First-principles data

We ran PET-MAD-S 1.6+D3(BJ) (machine-learned potential) on Rb2Ca2Cl5Br [Cmmm] and found that its bulk modulus is 26 GPa. We ran PBE on ordered In0.5GaAl0.5S3 [R3] and found that its density is 4.043 g/cm³, its mean distance to the nearest neighbour is 2.421 Å, its lattice constant a is 6.289 Å, its lattice constant c is 17.03 Å and its mean distance from the S site to its 4 nearest neighbours is 2.526 Å. When ordered BaZr0.5Ti0.5O3 [Fm-3m] is calculated with BLYP, the energy relative to the P4/mmm structure is -8.58 meV/atom. When ordered Cs0.5K0.5Cl0.5I0.5 [R3m] (+3.38% shear, axes [1-100] and [0001]) is calculated with PBE, the lowest optical phonon at the zone centre (negative if imaginary) is 45.26 cm⁻¹, the mean electronic relative permittivity is 2.598 and the long-wavelength refractive index (mean over directions) is 1.612. We ran HSE06 on spinel CdO4Rh2 and found that its computed smallest direct gap is 2.764 eV. We ran GLLB-SC on PbSe6Zn5 [P3m1] and found that its electron effective mass is 0.86 electron masses. When ordered Ge1.5Si1.5N4 [P-6] (pressure: 10 GPa) is calculated with PBE, the lattice constant a is 7.758 Å, the lattice constant c is 2.974 Å, the density is 4.438 g/cm³, the mean distance to the nearest neighbour is 1.751 Å, the shortest distance from Si to its first shell of neighbours is 1.721 Å and the longest distance from Si to its first shell of neighbours is 1.740 Å. When ordered SrHf0.5Ti0.5O3 [P4/mmm] is calculated with PBE, the lattice constant a is 4.059 Å, the lattice constant c is 8.049 Å, the density is 6.230 g/cm³, the mean distance to the nearest neighbour is 2.153 Å, the shortest distance from Ti to its first shell of neighbours is 1.934 Å and the longest distance from Ti to its first shell of neighbours is 2.030 Å.